{"compound": "monoclinic Rb3Mn2O4", "space_group": "C2, no. 5", "method": "r2SCAN+rVV10", "density ρ [g/cm³]": 4.26, "E_hull (compound itself excluded from the hull) [meV per atom]": 69, "cohesive energy of the solid [eV/atom]": 4.07}